Computed values

HSE run on rhombohedral LiAuH2 (space group R-3m, no. 166), (11-20) surface plane, 14.1 Å film finished: distance between the top and bottom atomic planes of the slab = 13.11 angstrom, minimum atomic pair distance r_min = 1.644 angstrom
HSE run on monoclinic YHOSe (space group P21/m, no. 11), (010) surface plane, 17.8 Å film finished: distance between the top and bottom atomic planes of the slab = 17.47 angstrom, minimum atomic pair distance r_min = 0.960 angstrom